First-principles data

Crystal  Symmetry  System  Method  Emission width at 300 K (electron capture at charge +2) [eV]
LiBeN  P21/c, no. 14  nitrogen vacancy  r2SCAN with HSE06 band edges  0.65